| Compound | Space group | System | Functional | Remark | Result |
|---|---|---|---|---|---|
| YScCl6 | R3 | - | PET-OMAD-S+D3(BJ) (machine-learned potential) | - | average volume per atom 26.0 Å³ per atom |
| InGa3Se2S2 | P3m1 | antimony incorporated on the selenium sublattice (site 1 of 2), 1 in every 8 substituted | DFT-PBE | doubtful | net spin magnetic moment per cell 0.001 Bohr magnetons; highest spin magnetic moment among all atomic sites 0.000 Bohr magnetons |
| Ir2NiSi6(100) surface | I4/mmm | 3.9 Å thin film | vdW-DF-cx | - | E_vac − E_F 4.63 eV |
| α-CdSO4 | Pmn21 | (100) surface, 9.9 Å film | DFT-PBE | - | conduction band minimum below the vacuum level 4.84 eV |